Calculated properties

r²SCAN on r²SCAN+rVV10 geometries gives a surface Ir atom (bonded to 9 Ir, and to Cl and W of the adsorbate; 0.1 Å above the adsorbate-free surface's top heavy atom; one of 2 alike) beside intact adsorbed WCl5 on uncovered (111) face of iridium (coverage 0.98 per nm²) a Bader charge on Ir in the ground state of -0.01 e and a Q_Bader of Ir (final state, incl. core-hole charge) of -0.16 e.